Calculated properties

[r²SCAN] Sr3PtIn3 (space group C2/m): elastic modulus c11 = 54.7 GPa, elastic modulus c12 = 29.5 GPa, elastic modulus c13 = 23.7 GPa, elastic modulus c22 = 46.7 GPa, elastic modulus c23 = 31.6 GPa, elastic modulus c33 = 71.2 GPa
[r²SCAN] Sc6FeZn5 (space group Immm): elastic modulus c11 = 153 GPa, elastic modulus c12 = 63.0 GPa, elastic modulus c13 = 21.2 GPa, elastic modulus c22 = 119 GPa, elastic modulus c23 = 60.6 GPa, elastic modulus c33 = 156 GPa
[r²SCAN] Ca2IrZn6 (space group P-3m1): elastic modulus c11 = 117 GPa, elastic modulus c12 = 39.2 GPa, elastic modulus c13 = 66.4 GPa, elastic modulus c33 = 106 GPa, elastic modulus c44 = 35.6 GPa, elastic modulus c14 = 22.7 GPa
[r2SCAN+rVV10] Y4NiTe2Se (space group P2/m): elastic modulus c11 = 113 GPa, elastic modulus c12 = 37.3 GPa, elastic modulus c13 = 43.9 GPa, elastic modulus c22 = 119 GPa, elastic modulus c23 = 49.0 GPa, elastic modulus c33 = 109 GPa
[r2SCAN+rVV10] Sr3LaBi4Cu2O12 (space group P1): elastic modulus c45 = -0.4 GPa, elastic modulus c46 = 0.1 GPa, elastic modulus c56 = -0.5 GPa
[r²SCAN] MgAg6Sb (space group P4/mmm): elastic modulus c11 = 131 GPa, elastic modulus c12 = 57.7 GPa, elastic modulus c13 = 75.2 GPa, elastic modulus c33 = 106 GPa, elastic modulus c44 = 35.9 GPa, elastic modulus c66 = 5.0 GPa
[r²SCAN] KHTeOF4 (space group P21): elastic modulus c44 = 5.0 GPa, elastic modulus c55 = 10.6 GPa, elastic modulus c66 = 8.8 GPa, elastic modulus c15 = 3.5 GPa, elastic modulus c25 = 1.5 GPa, elastic modulus c35 = 4.0 GPa
[r²SCAN] CaCu2ZnGa (space group Imm2): elastic modulus c11 = 103 GPa, elastic modulus c12 = 42.2 GPa, elastic modulus c13 = 81.4 GPa, elastic modulus c22 = 113 GPa, elastic modulus c23 = 66.9 GPa, elastic modulus c33 = 89.3 GPa
[r2SCAN+rVV10] ScPS4 (space group P21/c): elastic modulus c11 = 33.0 GPa, elastic modulus c12 = 14.4 GPa, elastic modulus c13 = 27.6 GPa, elastic modulus c22 = 79.8 GPa, elastic modulus c23 = 6.9 GPa, elastic modulus c33 = 60.3 GPa
[r²SCAN] CaAg3Pd4O12 (space group Im-3): elastic modulus c11 = 257 GPa, elastic modulus c12 = 164 GPa, elastic modulus c44 = 62.7 GPa
[r²SCAN] heideite (FeTi2S4): elastic modulus c11 = 145 GPa, elastic modulus c12 = 44.5 GPa, elastic modulus c13 = 27.2 GPa, elastic modulus c22 = 148 GPa, elastic modulus c23 = 30.5 GPa, elastic modulus c33 = 148 GPa
[r²SCAN] CuScHfS4 (space group Imma): elastic modulus c44 = 46.6 GPa, elastic modulus c55 = 47.8 GPa, elastic modulus c66 = 30.0 GPa